DFT results

## FeSi (space group C2/m, #12)
r2SCAN meta-GGA results
partial DOS of Fe 3d states at E_F per eV and Fe atom: 0.55
partial DOS of Si 3p states at E_F per eV and Si atom: 0.063

## Mg2Li2NaSbO6 (space group C2/m, #12)
r2SCAN meta-GGA results
electron m* (∥ b): 0.45 mₑ
electron mass 4° off the a-axis: 0.46 mₑ
conduction-band effective mass at 4° from the normal to the (001) plane: 0.55 mₑ

## MgRh6B5 (space group C2/m)
r2SCAN meta-GGA results
ΔH_f: -0.4 eV per atom

## Ir4Mg8La (space group I4/mmm, #139)
r2SCAN meta-GGA results
remark: metallic, and in good metals electrons carry most of the heat
Pugh's ratio B/G: 2.68
v_l: 4.35 km/s
shear wave velocity: 2.17 km/s
Debye sound velocity v_D: 2.44 km/s
T_D: 274 K
minimum phonon thermal conductivity: 0.69 W/m-K